{"formula": "tetragonal Ta₂Se", "sg": "P4/nmm", "xc": "r2SCAN+D3(BJ)", "remark": "without LO-TO splitting", "top optical phonon [cm-1]": 219}
{"formula": "Ir3PtGa4", "sg": "P4/mmm", "xc": "PET-OMat-S (machine-learned potential)", "remark": "without LO-TO splitting", "top optical phonon [cm-1]": 246}
{"formula": "spinel CdGa₂O₄", "sg": "Fd3̄m", "xc": "GGA-PBEsol", "remark": "without LO-TO splitting", "top optical phonon [cm-1]": 692}
{"formula": "cubic Ba₂MgSeO₆", "sg": "Fm3̄m", "xc": "PET-OMAD-S (machine-learned potential)", "remark": "without LO-TO splitting", "top optical phonon [cm-1]": 671}
{"formula": "Pb3Sn2SeTe4", "sg": "I4mm", "case": "at 3 GPa", "xc": "PET-OMat-S (machine-learned potential)", "remark": "without LO-TO splitting", "top optical phonon [cm-1]": 127}
{"formula": "Al6PAs5", "sg": "P-4m2", "case": "at 2 GPa", "xc": "GGA-PBEsol", "remark": "without LO-TO splitting", "top optical phonon [cm-1]": 439}
{"formula": "orthorhombic TaCr₂N", "sg": "Cmmm", "xc": "GGA-PBEsol", "remark": "without LO-TO splitting", "top optical phonon [cm-1]": 661}
{"formula": "orthorhombic Au₃In₄", "sg": "Cmmm", "xc": "PET-OMAD-S (machine-learned potential)", "remark": "doubtful: it relaxed to a cell whose proportions differ from the given one's by over 8%; without LO-TO splitting", "top optical phonon [cm-1]": 156}
{"formula": "TaPd2Al", "sg": "P4/mmm", "xc": "HSE06", "remark": "without LO-TO splitting", "top optical phonon [cm-1]": 290}
{"formula": "monoclinic K₂YBiS₄", "sg": "P2/m", "case": "+1.5% uniaxial strain along [100]", "xc": "GGA-PBEsol", "remark": "without LO-TO splitting", "top optical phonon [cm-1]": 261}
{"formula": "trigonal In₂Ga₄P₃Sb₃", "sg": "P3m1", "xc": "GGA-PBEsol", "remark": "without LO-TO splitting", "top optical phonon [cm-1]": 344}
{"formula": "tetragonal LaNi₂B₂C", "sg": "I4/mmm", "xc": "GGA-PBEsol", "remark": "without LO-TO splitting", "top optical phonon [cm-1]": 1270}